Computed values

MgO [Fm-3m], N on O's site next to a vacancy of Mg, charge -1, spin 1, about C2v symmetry, nucleus: Mg with 5 O at 2.03 to 2.15 Å and 1 N at 2.19 Å, 2.19 Å from the atom with the most spin, mean of 4 alike
functional: HSE06
remark: the isotropic part lacks core polarization
magnesium-25 hyperfine interaction along the principal axis of weakest coupling: 0.36 MHz
²⁵Mg HFC principal component Aii (middle in magnitude): 2.02 MHz
principal value of A(²⁵Mg) with the greatest magnitude: 2.04 MHz

the 180° domain wall on (010) in polar orthorhombic (Pca21) ZrO2, with the tetragonal pattern kept and the polar layers in register, strained across the polar axis by +3% along a and 0% along b
functional: LDA on r2SCAN+rVV10 geometries
remark: not checked against measurements; may be far too low, as this method favours a form midway through the step
Em of the whole wall for one step, with O retained in its cation tetrahedron: 32.1 mJ/m²

bixbyite In₂O₃, N dopant on an O site adjacent to a Ti dopant on an In site (N_O–Ti_In), charge +1, spin 1/2, on the In site with 6 O at a mean 2.19 Å, about C1 symmetry, nucleus: Ti with 5 O at 1.90 to 2.19 Å and 1 N at 2.02 Å, part of the defect, 2.02 Å from the atom with the most spin
functional: PBEsol on HSE06 geometries
remark: transition-metal guests' couplings missed their lab check; this charge is never the stable one
A_iso(⁴⁷Ti): 3.41 MHz
dipolar hyperfine constant T for ⁴⁷Ti (A∥ = a_iso + 2T): 0.17 MHz

gaseous Ti(vinyl)(NMe2)3, name: tris(dimethylamido)(vinyl)titanium
functional: ωB97M-V without VV10//ωB97X-D3(BJ)
net dipole moment: 1.53 D